Calculated properties

compound & symmetry & method & X-ray linear dichroism (XLD) at the oxygen K edge [Mb] & redshift of the first oxygen K-edge peak from the conduction band onset by the Bethe-Salpeter equation [eV] \\
\hline
GaLiO₈W₂ & P2/c & BSE on r²SCAN & 4.95 & 2.1 \\